Calculated properties

## tetragonal Sc2Fe3Si5 [#128]
r2SCAN meta-GGA results
remark: metallic, and in good metals electrons carry most of the heat
ratio of bulk to shear moduli (K/G): 1.40
longitudinal elastic wave velocity (vl): 7.91 km s⁻¹
transverse speed of sound: 4.79 km s⁻¹
Debye sound velocity vD: 5.29 km s⁻¹
TD: 664 K
κL,min: 1.7 W/m-K

## hexagonal Hf2NiP2 [#194]
r2SCAN meta-GGA results
remark: metallic, and in good metals electrons carry most of the heat
ratio of bulk to shear moduli (K/G): 1.88
longitudinal elastic wave velocity (vl): 5.45 km s⁻¹
transverse speed of sound: 3.04 km s⁻¹
Debye sound velocity vD: 3.39 km s⁻¹
TD: 404 K
κL,min: 1.0 W/m-K